Simulation summary

optB86b-vdW gives an antiparallel bilayer of GaSe-type AlS on H-MoTe2 in AbA AccA stacking (stacking listed bottom to top, anions in uppercase, layers strained to a common in-plane lattice constant) (remark: not checked against measurements; sensitive to the choice of valence shells) an energy relative to AbA BaaB stacking of 67.23 meV per unit cell and an interlayer distance between facing atomic planes of 3.928 Å.